First-principles data

1. AgVTeO5 (P21/c): r2SCAN+rVV10 B0 58 GPa
2. rhombohedral Mo3Se4 (R-3, No. 148): r2SCAN+rVV10 B0 42 GPa
3. rhombohedral Na2Pb2TeSe2 (R-3m, No. 166): r2SCAN+rVV10 B0 40 GPa
4. tetragonal InO (I4/mmm, No. 139): r2SCAN meta-GGA B0 96 GPa
5. cubic FeNiAl2 (Fm-3m, No. 225): r2SCAN meta-GGA B0 149 GPa
6. Ba6Ti3Te2O18 (R-3m): r2SCAN meta-GGA B0 132 GPa
7. tetragonal Cu3Hg3Be3Al2BTe12 (I-4, No. 82): r2SCAN meta-GGA B0 54 GPa
8. Chevrel-phase YMo6S8 (R-3, No. 148): r2SCAN meta-GGA B0 95 GPa
9. orthorhombic Hf3Zr6N (Cmc21, No. 36): r2SCAN meta-GGA B0 111 GPa
10. YSc3Rh4Te4 (P-43m): r2SCAN+rVV10 B0 120 GPa
11. monoclinic NiPt3Zn4 (P2/m, No. 10): r2SCAN meta-GGA B0 188 GPa
12. NiAuBi3 (P63mc): r2SCAN+rVV10 B0 85 GPa